Computed values

tetragonal PbClF (001)/tetragonal BaHfN$_2$ (001) stack | r2SCAN+rVV10 | work of separation: 0.509 J/m² | shortest distance across: 3.18 Å | interface dipole: 1.51 eV
CrB-type zirconium monosilicide, species: Al, start: crystal | GGA-PBEsol | energy given off on taking up solid Al: 0.06 eV per Al atom | mass that the first step takes up as Al: 33.9 %
Pnma NaMgF3(001) on Pnma LaFeO3(100) | r2SCAN+rVV10 with HSE06 band edges | valence offset (film less substrate): -3.92 eV | conduction offset (film less substrate): 2.03 eV
cubic ZnTe (110) deposited on rhombohedral SrCN$_2$ (11-20) | r2SCAN+rVV10 with HSE06 band edges | valence offset (film less substrate): 1.52 eV | conduction offset (film less substrate): -0.853 eV
P4/nmm BiOCl(001) on Pnma La2TiO5(100) | r2SCAN+rVV10 | work of separation: 0.815 J/m² | shortest distance across: 2.42 Å | interface dipole: 1.57 eV
rhombohedral MgPSe$_3$ (0001)/tetragonal CuInSe$_2$ (101) stack | r2SCAN+rVV10 | work of separation: 0.179 J/m² | shortest distance across: 3.39 Å | interface dipole: -0.0381 eV
In$_{0.1875}$Ga$_{0.8125}$As$_{0.6875}$Sb$_{0.3125}$/In$_{0.1875}$Al$_{0.625}$Ga$_{0.1875}$As$_{0.375}$Sb$_{0.625}$ interface on a (001) InP substrate | HSE06 + spin-orbit coupling | electron barrier from the first layer into the second: 0.718 eV | hole barrier from the first layer into the second: -0.0451 eV | calculated first layer's gap: 0.569 eV | calculated second layer's gap: 1.24 eV
Pm-3m ZrRu(110) on Pmc21 AlGaN2(010) [wurtzite (10-10)], fit 3 | r2SCAN+rVV10 (remark: this method failed a lab check: work of separation) | work of separation: 2.79 J/m²